Simulation summary

Formula; Symmetry; Case; Method; Result
Hf2AlO; P63/mmc; -; GGA-PBEsol; bulk elastic modulus 160 GPa
BaPdCuGa; R3m; -3% biaxial strain in the (0001) plane; r²SCAN; V/N 22 A^3/atom